DFT results

When a neutral Zn vacancy (site 1 of 4) in Zn4Si3GeN8 (space group P1) (32-atom cell, from the pure elements) is calculated with MACE-MPA-0+D3(BJ) (machine-learned potential), the formation energy is 3.78 eV. We ran SevenNet-l3i5 (machine-learned potential) on a neutral missing N atom (VN) (next to 3 Cr and 3 Mo) in WMo$_2$CrN$_4$ (space group P$\bar{3}$m1, no. 164) (32-atom cell, chemical potentials of the pure elements) and found that its formation energy is 1.85 eV. We ran PBE on a neutral Ge-on-S antisite (site 1 of 2) in Ge6S2SeTe3 (space group P1) (24-atom cell, from the pure elements) (remark: doubtful: it includes the strain energy of another functional's geometry) and found that its formation energy is 1.40 eV. We ran PBEsol on a neutral native Al interstitial ($\mathrm{Al_{i}}$) in rhombohedral aluminium carbide ((0001) biaxial strain ε = +1.5%, 49-atom cell, Al-rich limit) and found that its formation energy is 3.79 eV.